Computed values

Crystal  Space group  System  Method  Mean distance to the nearest neighbour [Å]  Distance between the film's outermost nuclei [Å]  Shortest distance between two atoms [Å]
ZrO2  P42/nmc  (101) surface, 8.8 Å film  DFT-PBEsol  2.070  7.509  2.037